Q: What does HSE06 hybrid DFT give for Br substituting for Cl (2-fold site) in CsSrCl3 [P4/mbm] (1 in 18)?
A: The substitution energy is 0.38 eV.

Task: estimate the r2SCAN meta-GGA result for HfNb5Mn4Ru2 [I4mm] (far pair).
Answer: shortest Hf–Hf distance 5.351 Å